- Rb2NaRhBr6 [P-3m1, No. 164]: LDA conduction-band effective mass 0.82 m0
- AlRhF6 [R-3]: HSE06 frequency of the lowest Γ-point optical mode (negative values denote imaginary frequencies) 143.4 1/cm
- MgSn5Te6 [C2/m, No. 12]: PET-OMat-S (machine-learned potential) bulk elastic modulus 39 GPa
- RbCs2P [Fm-3m, No. 225]: PBEsol calculated bandgap 0.66 eV
- VNbMoP3 [R3, No. 146]: r2SCAN (remark: without LO-TO splitting) highest optical phonon frequency at Γ 413 1/cm
- FrRb2Ag3Bi2 [R-3m, No. 166]: PBEsol elastic stiffness constant C13 12.42 GPa, elastic stiffness constant C33 30.61 GPa, elastic stiffness constant C44 11.97 GPa, isotropic Poisson ratio (VRH) 0.278, aggregate compressional wave velocity VP 2.137 km/s, polycrystalline transverse sound velocity 1.185 km/s
- BaZrCu [P4/nmm]: r2SCAN (remark: doubtful) intraband plasma frequency ωp (E ∥ c) 2.317 eV
- RbLi2F3 [Immm, No. 71]: AFQMC atomisation energy per atom 4.219 eV atom⁻¹